{"formula": "NH₂/NH-terminated β-Si₃N₄(0001) with 6.0 NH₂ nm⁻² and 6.0 NH nm⁻²", "case": "N atom (in CH5AlN; bonded to 2 H and Al; accepting 3 H bonds from N) of the adsorbed product of the step N-AlMe2* + NH3 → N-AlMe(NH2)* + CH4 (earlier: AlMe3 monomer binds at N-H and loses Me as CH4), θ = 0.67 nm⁻²", "xc": "r2SCAN on r2SCAN+rVV10 geometries", "remark": "the product may have lower forms", "initial-state Bader charge of N (no core hole) [e]": -1.48, "atoms-in-molecules (AIM) charge on N with the core vacancy present and its charge counted [e]": -1.31, "number of electrons gained by the adsorbate on core-hole formation from Bader analysis, which overestimates the charge transfer": 0.17}